DFT results

## BaFe₂H₆ [P6/mmm, No. 191]
r2SCAN+rVV10 results
remark: doubtful: it includes the strain energy of another functional's geometry
energy of formation: -0.27 eV/atom

## double perovskite Sc₂MnNiO₆
r2SCAN results
remark: not the ground state
net moment: 0.50 μB/atom

## Ta₃Bi₂S₆ [P6₃/mcm, No. 193], neutral interstitial oxygen atom (Oᵢ), 44-atom cell, from the pure elements
r2SCAN results
remark: doubtful
defect formation energy: -1.27 eV

## TiWO₅ [Pmm2, No. 25], niobium incorporated on the tungsten sublattice (Nb_W), 25% Nb
HSE06 results
calculated widest gap near the Fermi level: 1.601 eV
calculated gap between filled and empty levels: 0.000 eV

## V₅W₂Cr [I4/mmm, No. 139]
MACE-MPA-0 (machine-learned potential) results
shear modulus (Hill average): 60.42 GPa
Young's modulus (Hill average): 167.8 GPa
elastic constant C11: 331.1 GPa
elastic constant C12: 246.5 GPa
elastic constant C13: 179.6 GPa
elastic constant C33: 378.3 GPa

## zinc telluride [P3̄m1, No. 164], neutral zinc self-interstitial (Znᵢ), 36-atom cell
PBEsol+D3(BJ) results
calculated gap between filled and empty levels: 0.000 eV

## Mg₃Ag₃Zn₂ [Immm, No. 71], (010) surface, 11.2 Å film
HSE06 results
remark: doubtful
density of states within about 0.2 eV of the Fermi level: 0.222 states/eV per atom

## AuIn2 [Fm-3m], Hg substituting for In, 1 in 16
PET-OMAD-S (machine-learned potential) results
substitution energy: 0.33 eV